Computed values

[PET-OMat-S (machine-learned potential)] hexagonal La₆InSn₂ (101̄0) in P6̄2m, 22.6 Å film: surface energy γ = 0.7 J/m^2
[HSE06] LuCuAs2 in P4/nmm, (100) surface, 5.7 Å film (remark: doubtful: it includes the strain energy of another functional's geometry): surface energy γ = 1.4 J/m^2